Compound  Method  Remark  lg(k′/s⁻¹) at 200 °C and 100 Pa coreactant partial pressure, pseudo-first-order  lg(k′/s⁻¹) at 300 °C and 100 Pa coreactant partial pressure, pseudo-first-order  lg(k′/s⁻¹) at 400 °C and 100 Pa coreactant partial pressure, pseudo-first-order
the gas-phase reaction ZnMe2 + H2S → ZnMe(SH) + CH4  transition-state theory on r2SCAN-D4//PBE0-D3(BJ)  not checked against measurements; the barrier from the reactants' complex may be much higher  -3.1  -1.9  -1.0